Simulation summary

With harmonic transition-state theory on RPBE//rev-vdW-DF2, we obtain for the reaction Rh(CH2CHCH2)3* → Rh(CH2CHCH2)2* + CH2CHCH2* on Rh(211) precovered with 7.9 NH per nm² (1.78 nm² cell) (remark: an adsorbed state may be short-lived; may be too fast, as any rise to the separated fragments isn't counted; the reactant is unbound in this method, so this means little) a log10(kf/s⁻¹) at 200 °C of 11.1, a log10(kf/s⁻¹) at 300 °C of 11.4 and a log10(kf/s⁻¹) at 400 °C of 11.7.